{"formula": "Ti3Os", "sg": "Fm-3m", "xc": "DFT (r2SCAN)", "crystallographic density D_x [g/cm³]": 8.82, "decomposition energy ΔE_d (compound minus competing phases) [meV per atom]": 21, "cohesive energy E_c [eV/atom]": 5.97, "total DOS at the Fermi energy [per eV per atom]": 0.53}
{"formula": "diaspore (AlO(OH))", "xc": "r²SCAN+rVV10", "crystallographic density D_x [g/cm³]": 3.41, "decomposition energy ΔE_d (compound minus competing phases) [meV per atom]": -22, "cohesive energy E_c [eV/atom]": 5.49, "experiment": "density = 3.44 g/cm³ (diaspore, printed as specific gravity)"}